Computed values

Q: What does scalar-relativistic r²SCAN give for a neutral Co atom interacting with a neutral Ba atom in vacuum (lowest electronic state found, head-on collision, by centre-of-mass energy) (remark: not checked against measurements; r2SCAN's free Co atom has a configuration that isn't the lowest in CCSD(T))?
A: The apsis of the collision at 1 eV is 1.732 Å, the apsis of the collision at 3 eV is 1.650 Å, the apsis of the collision at 10 eV is 1.497 Å, the apsis of the collision at 30 eV is 1.306 Å and the apsis of the collision at 100 eV is 1.070 Å.